Computed values

GGA-PBE gives a neutral vacant niobium site (Va<sub>Nb</sub>) (6-fold site) in ordered Ta<sub>0.5</sub>Nb<sub>0.5</sub>N [Cm] (24-atom cell) a N(E) within ~0.4 eV of E<sub>F</sub> of 0.248 states/eV per atom.